rev-vdW-DF2 predicts that the band of the Hf-O stretch of OH bonded to Hf (mixed with the motion of the slab's own bonds; the highest in wavenumber of 3 such; one mode per cell) at the reacting site before the step Hf-O-H* + SiH(NMe2)3 → Hf-O-SiH(NMe2)2* + HNMe2 (earlier: HfCl4 binds at O-H and loses Cl as HCl, then H2O replaces the grafted group's Cl with OH, releasing HCl (three times)) on α-cristobalite SiO2(101) surface with 4.9 single silanol groups per nm² (1.6 nm² cell) (remark: not checked against measurements; less sure, as it couples to atoms that were held) has an infrared intensity (per cell, field normal to the surface) of 90 km/mol.
PBEsol predicts that the band of the antisymmetric C-H stretch of CH3 bonded to C (12 modes per cell) at the reacting site after the step Si-H* + Hf(NEt2)4 → Si-Hf(NEt2)3* + HNEt2 on dimerized Si(100) slab (2×1 reconstruction, one terminal H per dimer atom) (1.2 nm² cell) (remark: not checked against measurements; the product may have lower forms; rough, from few k-points) has an infrared intensity (per cell, summed over both in-plane directions) of 220 km/mol.